First-principles data

crystal  system  functional  remark  result
non-crystalline Ta2O5 with 4.7 surface OH groups per square nanometer  reaction O-H* + Hf(NMe2)4 → O-Hf(NMe2)3* + HNMe2 (Hf(NMe2)4 = tetrakis(dimethylamido)hafnium) at a full inhibitor layer of butanethiol (bound by BuSH + OH* → C4H9S* + H2O; 3.1 per nm²), 1.27 nm² cell  HSE06-D3(BJ)//r2SCAN+rVV10  not checked against measurements; one patch of a glass that a learned potential made; the slab has a lower form  reaction energy before product desorption, relative to the separated reactants -1.83 eV; overall reaction energy, separated reactants to separated products -1.54 eV
dissociation of adsorbed HCl into Cl* and H* on Ru(0001) at a Cl precoverage of 7.9 nm⁻²  1.02 nm² cell  rev-vdW-DF2  not checked against measurements  ΔE_rxn (species adsorbed separately) -0.19 eV
dissociation of adsorbed MoF into adsorbed Mo and F on Si-terminated Mo3Si(110)  -  optB88-vdW//rev-vdW-DF2  this method puts whole depositions too far uphill  ΔE_rxn (species adsorbed separately) 0.44 eV
Ti(CH2)Cl3* → TiCl3* + CH2* on N/Ti-terminated TiN(100)  -  rev-vdW-DF2  this method puts whole depositions too far uphill  ΔE_rxn (species adsorbed separately) 1.49 eV
α-cristobalite SiO2(101) with 4.9 Cl per nm²  reaction SiMe3(NMe2) → SiMe3* + NMe2* (opening one of the surface's Si-O bonds; SiMe3(NMe2) = (dimethylamino)trimethylsilane), 1.63 nm² cell  ωB97M-V//r2SCAN+rVV10  not checked against measurements  reaction energy before product desorption, relative to the separated reactants 1.77 eV
the reaction (CH3)3CNH* → (CH3)3CN* + H* on N-terminated ε-TaN(10-11)  -  optB88-vdW//rev-vdW-DF2  not checked against measurements  ΔE_rxn (species adsorbed separately) -0.93 eV
fragmentation of adsorbed MoO2 into adsorbed MoO and one oxygen adatom on the Si-terminated (112) face of tetragonal MoSi2 with silicon predeposited at an areal density of 16.9 atoms/nm²  1.24 nm² cell  RPBE//rev-vdW-DF2  this method puts whole depositions too far uphill; the surface itself rearranges; the layer rearranges into a lower form than its reference; the layer has a lower arrangement that the search missed  ΔE_rxn (species adsorbed separately) -0.26 eV
fluorinated rutile GeO2(110), with 5.6 terminal F and 5.6 bridging F per nm²  etch step *GeF2 + HCl(g) → *GeF2-Cl + H (on 1 O) (HCl splitting its H-Cl bond), at a site with one Ge that starts bonded to O at 1.84, O at 1.84, O at 1.86, O at 1.86, F at 1.92 and F at 1.92 Å, 1.07 nm² cell  r2SCAN+rVV10  not checked against measurements; other bonds change too; sensitive to the slab's thickness; the product isn't quite the equation's  product energy relative to the separated reactants 1.95 eV
clean Si(001)-2×1, strained by +3.0% in its plane  reaction Ga (second layer) + Si (top layer) → Ga (top layer) + Si (second layer) (direct exchange between the top two layers; the two bonded atoms swap places directly, with no adatom or vacancy to help), 2.51 nm² cell  rev-vdW-DF2//r2SCAN+rVV10  not checked against measurements; a bare dimer is flat rather than buckled in some state; on this stretched face a flat dimer may be lower; other bonds change too  reaction energy ΔE -0.48 eV
clean ZrN(100) surface  etch step CCl4(g) → CCl3 (on 2 Zr) + Cl (on 1 Zr), where the CCl3 is held only through its Cl, with no bond from its C to the surface (CCl4 breaking its C-Cl bond), 1.36 nm² cell  RPBE//r2SCAN+rVV10  not checked against measurements; a far lower form of the product probably exists; its electronic state is in doubt  reaction energy relative to the separated reactants -3.02 eV
amorphous SiCN:H dielectric whose H atomic fraction is 39% (represented by Si36N22C28H54)  reaction Si-C + HCl → Si-Cl + H-C of one molecule with one Si-C bond, lowest found in a search over such bonds  PBE0-D3(BJ) on r2SCAN+rVV10 geometries  the same calculation in r2SCAN+rVV10 missed its lab check on reaction energies; the glass is a bond-switching model  ΔEr with respect to the isolated gas molecule and the empty glass host (exothermic if < 0) -2.12 eV
reaction Si(CH3)(N(C(CH3)(NCH3))(CH3))* → Me-amd* + SiCH3* on Ir(111)  Me-amd: N,N'-dimethylacetamidinate  rev-vdW-DF2  not checked against measurements  ΔE_rxn (species adsorbed separately) -0.38 eV
the reaction AlHI* → AlI* + H* on Al/Ir-terminated IrAl(110)  -  r2SCAN+rVV10//rev-vdW-DF2  this method puts whole depositions too far uphill; a bond is so stretched that an adsorbate may be little more than its pieces  ΔE_rxn (species adsorbed separately) -0.11 eV
elementary step CH3CHNCH3* + * → CH3CNCH3* + H* on RuAl(100) with Al termination  -  rev-vdW-DF2  not checked against measurements  ΔE_rxn (species adsorbed separately) 0.00 eV
H2* + Cl* → HCl* + H* on W(110)  -  RPBE//rev-vdW-DF2  not checked against measurements  ΔE_rxn (species adsorbed separately) 1.17 eV
the reaction ZrI4* + SiH3* → ZrI3* + SiH3I* on Si-terminated ZrSi2(021) (axes c < a < b)  -  optB88-vdW//rev-vdW-DF2  this method puts whole depositions too far uphill  ΔE_rxn (species adsorbed separately) 0.93 eV
WOF4* + SiH3* → WOF3* + SiH3F* step on the (112) surface of tetragonal WSi2 with Si termination  -  optB88-vdW//rev-vdW-DF2  this method puts whole depositions too far uphill  ΔE_rxn (species adsorbed separately) -1.13 eV
Al(CH3)Br* dissociation into AlBr* and CH3* on Mo(321)  -  optB88-vdW//rev-vdW-DF2  this method puts whole depositions too far uphill  ΔE_rxn (species adsorbed separately) -0.90 eV
Al(CH3)2* + RhF6* -> Al(CH3)2F* + RhF5* on Al/Rh-terminated RhAl (110)  -  optB88-vdW//rev-vdW-DF2  this method puts whole depositions too far uphill  ΔE_rxn (species adsorbed separately) -4.32 eV
conversion of adsorbed CH2CH and adsorbed oxygen into adsorbed C2H2 and adsorbed OH on Rh(111)  -  r2SCAN+rVV10//rev-vdW-DF2  not checked against measurements; the slab's lower magnetic state isn't used  ΔE_rxn (species adsorbed separately) -0.17 eV
elementary step CCCCC* → CCCC* + C* on Al3Ta(110) with Al termination  -  r2SCAN+rVV10//rev-vdW-DF2  not checked against measurements  ΔE_rxn (species adsorbed separately) 0.96 eV
reaction Al(CH3CH(CH3)O)(N(CH3)2)* → Al(CH3CH(CH3)O)* + N(CH3)2* on Al-terminated Al3Ti(110)  -  rev-vdW-DF2  this method puts whole depositions too far uphill  ΔE_rxn (species adsorbed separately) 0.58 eV
amorphous ZrSiO4  reaction Si-O + H2O → Si-OH + H-O of one molecule with one Si-O bond, at one 1.62 Å bond picked for a low product, with the attacked Si bonded to 4 O, and the leaving O to 1 Si and 2 Zr at angles of 90° and 171° to the bond  PBE0-D3(BJ) on r2SCAN+rVV10 geometries  the same calculation in r2SCAN+rVV10 missed its lab check on reaction energies; a learned potential made the glass; other bonds change too; the search is unsure in glasses with a metal; the attacked bond doesn't fully break  ΔEr with respect to the isolated gas molecule and the empty glass host (exothermic if < 0) -0.82 eV
reaction C2H4* → 2 CH2* on Si-terminated C49-TiSi2(021) (axes a < c < b)  -  optB88-vdW//rev-vdW-DF2  not checked against measurements  ΔE_rxn (species adsorbed separately) -0.05 eV
otherwise clean Si(001)-2×1, strained by −1.5% in its plane  reaction SiH2Cl* → SiH2* + Cl* (decomposition of an adsorbed fragment; the group's Cl moves to a surface Si atom that is three or more bonds from its site, and its Si atom bonds to a surface Si atom that is two bonds from its site) at the two atoms of one dimer (Si-SiH2Cl and Si-Cl), 2.29 nm² cell  HSE06-D3(BJ)//r2SCAN+rVV10  not checked against measurements; a state with two lone dangling bonds may have a lower, spin-polarized form  reaction energy ΔE -0.54 eV
AlN(0001) with 3/4 ML NH2 and 1/4 ML NH3 on the top-layer Al atoms  reaction NH2* + butanal → N=C4H8* + H2O, 1.00 nm² cell  HSE06-D3(BJ)//r2SCAN+rVV10  not checked against measurements; other bonds change too; the polar slab has an unscreened field  reaction energy before product desorption, relative to the separated reactants -0.13 eV; overall reaction energy, separated reactants to separated products 0.14 eV; reaction energy for desorption of the gaseous product 0.27 eV
β-phase Si3N4(0001) with surface group densities of 6.0 nm⁻² (NH2) and 6.0 nm⁻² (NH)  reaction N-H* + HfI4 → N-HfI3* + HI (first ligand exchange), 1.50 nm² cell  r2SCAN+rVV10  not checked against measurements  reaction energy ΔE, separated reactants → separated products -0.33 eV; reaction energy at the most stable site found, from separated reactants to separated products -1.02 eV; energy of reaction from isolated reactants to adsorbed products, before any product desorbs -1.01 eV; energy cost of desorbing the gaseous product from the surface 0.68 eV
scission of AlClF2* into AlClF* and F* on γ-TiAl(110) terminated by Al  -  RPBE//rev-vdW-DF2  this method puts whole depositions too far uphill  ΔE_rxn (species adsorbed separately) 0.47 eV
clean (111) surface of copper  reaction SiMe2(C2H4CF3)(NMe2) → SiMe2(C2H4CF3)* + NMe2* (SiMe2(C2H4CF3)(NMe2) = (dimethylamino)dimethyl(3,3,3-trifluoropropyl)silane), 0.88 nm² cell  RPBE//r2SCAN+rVV10  not checked against measurements  reaction energy before product desorption, relative to the separated reactants 1.96 eV
Pt(PF3)3 dissociation into Pt(PF3)2 and PF3 on the Si-terminated (011) surface of PtSi (lattice axes b < a < c)  -  r2SCAN+rVV10//rev-vdW-DF2  this method puts whole depositions too far uphill  ΔE_rxn (species adsorbed separately) -0.52 eV
amorphous SiC:H dielectric whose H atomic fraction is 42% (represented by Si40C44H60)  reaction Si-CH3 + HCl → Si-Cl + CH4 of one molecule with one Si-CH3 bond, at one 1.89 Å bond picked as typical, with the attacked Si bonded to 3 C and 1 Si, and the leaving C to 3 H and 1 Si at angles of 107°, 107° and 119° to the bond  rev-vdW-DF2 on r2SCAN+rVV10 geometries  the same calculation in r2SCAN+rVV10 missed its lab check on reaction energies; the glass is a bond-switching model  E_products − E_reactants (free molecule and empty glass as reactants, byproduct removed to the gas phase) -1.27 eV
clean amorphous InGaZnO4 surface  reaction H2 → H* + H* (dissociative adsorption), 1.16 nm² cell  rev-vdW-DF2//r2SCAN+rVV10  not checked against measurements; a product with both H on O may be much lower; one patch of a glass that a learned potential made  reaction energy ΔE (separated reactants → product) -0.49 eV